DFT results

[DFT (r2SCAN)] MoRu7 [Cmm2, No. 35]: λep = 0.536, electron mean free path λ (300 K) = 5.856 nm
[DFT (r2SCAN)] Cu2HfZr [P4mm, No. 99], in the HfZrAg2 lattice: average nearest-neighbour interatomic distance = 2.837 angstrom, average distance from the Cu site to its 14 nearest neighbors = 3.083 angstrom
[PET-MAD-S 1.6 (machine-learned potential)] NbPt4W3 [I4/mmm, No. 139]: polycrystalline shear modulus in the Voigt-Reuss-Hill approximation = 133.1 GPa, modulus of elasticity (Hill average) = 342.3 GPa, single-crystal elastic constant C11 = 542.9 GPa, single-crystal elastic constant C12 = 86.57 GPa, single-crystal elastic constant C13 = 168.6 GPa, single-crystal elastic constant C33 = 463.6 GPa
[hybrid DFT (HSE06)] copper(I) sulfide [Pn-3m, No. 224]: theoretical bandgap = 2.80 eV [experiment: Cu2S (chalcocite, P21/c): band gap = 1.2 eV (direct)]